Simulation summary

compound & system & method & remark & E$_{seg}$ (best site, relative to the matching site in bulk Al$_3$Sc, negative if bound) [eV] \\
\hline
W substituting for Sc at the Σ11 (113)[1-10] symmetric tilt grain boundary in L12 Al3Sc & 0.9 solute atoms per nm² & DFT (PBEsol) & not checked against measurements & -0.81 \\